PBEsol gives a random distribution of Zn on the Rh sublattice of elemental rhodium (Rh) in Fm-3m (N_defects/N_sites = 5.8/100) a typical nearest-neighbor distance d(Zn–Zn) of 3.41 angstrom, a typical nearest-neighbor distance from Zn to Rh of 2.66 angstrom and a typical nearest-neighbor distance d(Rh–Rh) of 2.65 angstrom.